1. α-cristobalite SiO2(101) with 4.9 single silanols per nm², band of the antisymmetric Hf-O stretch of O bonded to C and Hf (one mode per cell) at the reacting site after the step O-H* + Hf(OEt)4 → O-Hf(OEt)3* + EtOH, 1.6 nm² cell: DFT-PBEsol (remark: not checked against measurements; the product may have lower forms; rough, from few k-points) IR intensity per cell summed over both in-plane directions 85 km/mol